Calculated properties

| Formula | Space group | Case | Functional | Remark | Result |
|---|---|---|---|---|---|
| CuSnZr<sub>2</sub> | P4/mmm | on the lattice of Ti2CuSn | DFT-r2SCAN | doubtful | mean Fermi velocity 3.628 10⁵ m/s |
| Ag<sub>2</sub>CuSn | I4/mmm | - | DFT-HSE06 | doubtful | mean Fermi velocity 11.16 10⁵ m/s |
| NiSc<sub>2</sub>Zn | P4/mmm | - | DFT-HSE06 | doubtful | mean Fermi velocity 5.265 10⁵ m/s |
| TaAu2Cu | P4mm | - | DFT (LDA) | doubtful | mean Fermi velocity 4.836 10⁵ m/s |
| PdV | P4/nmm | on the lattice of TaPd | DFT-r2SCAN | doubtful | mean Fermi velocity 2.284 10⁵ m/s |
| GaPtRhZn | Pmmm | - | DFT-r2SCAN | doubtful | mean Fermi velocity 6.020 10⁵ m/s |
| Zn3Si | Cmmm | on the lattice of Cu3Si | BEEF-vdW | doubtful | mean Fermi velocity 12.33 10⁵ m/s |
| InK<sub>2</sub>Sr | P4/mmm | - | mBEEF | doubtful | mean Fermi velocity 2.980 10⁵ m/s |
| AlPtRhTi | I-4m2 | - | SCAN | - | mean Fermi velocity 3.647 10⁵ m/s |
| AlGa | P-6m2 | - | TPSS | doubtful | mean Fermi velocity 14.97 10⁵ m/s |
| AuBa<sub>2</sub>Zn | P3m1 | - | DFT-r2SCAN | doubtful | mean Fermi velocity 2.433 10⁵ m/s |
| IrPt<sub>3</sub> | Pm-3m | on the lattice of IrRh3 | r²SCAN+rVV10 | doubtful | mean Fermi velocity 4.191 10⁵ m/s |
| GaNb<sub>2</sub>Ti | P4/mmm | - | vdW-DF-cx | doubtful | mean Fermi velocity 2.800 10⁵ m/s |
| CuSiV<sub>2</sub> | P4/mmm | - | DFT-r2SCAN | doubtful | mean Fermi velocity 3.826 10⁵ m/s; resistivity times mean free path, ρλ (along c) 12.80 10⁻¹⁶ Ω m² |
| AuGa<sub>2</sub>In | P4/mmm | - | DFT-r2SCAN | doubtful | mean Fermi velocity 9.967 10⁵ m/s |
| alpha-Co | P6<sub>3</sub>/mmc | +2% uniaxial strain along [1-100], other dimensions held | DFT-PBEsol | doubtful | mean Fermi velocity 3.418 10⁵ m/s |
| SnCdS2 | P3m1 | on the lattice of SnHgS2 | mTASK | doubtful | mean Fermi velocity 3.455 10⁵ m/s |
| ScZr<sub>2</sub> | I4/mmm | - | DFT-HSE06 | doubtful | mean Fermi velocity 2.537 10⁵ m/s |
| AgZnZr | P-6m2 | - | r²SCAN-L | - | mean Fermi velocity 3.858 10⁵ m/s |
| ZnZr<sub>3</sub> | Pmmm | - | HISS | doubtful | mean Fermi velocity 3.087 10⁵ m/s |
| BaRuTe | P-6m2 | - | DFT (LDA) | doubtful | mean Fermi velocity 2.777 10⁵ m/s |
| GaMoNi<sub>2</sub> | P4/mmm | - | DFT (LDA) | doubtful | mean Fermi velocity 3.538 10⁵ m/s |
| Ta3Ga | P4/mmm | - | DFT-PBEsol | doubtful | mean Fermi velocity 4.188 10⁵ m/s |
| GaPt | P6<sub>3</sub>/mmc | - | WC | doubtful | mean Fermi velocity 10.21 10⁵ m/s |